At the ωB97M-V/SMD//B3LYP-D4 level, the aqueous cleavage of the Si-C bond of Si(OH)3-CH2SiH3 (a cluster model of SiC or SiCO) by water (6 further explicit waters, in pure water, associative path) (remark: this method missed its lab check) shows a Gibbs free energy barrier at 25 °C (largest rise from the reactants or any preceding minimum) of 176.7 kJ/mol and a log10 of the reaction rate per bond in 1/s from the Eyring equation for pure water at 25 °C of -18.2.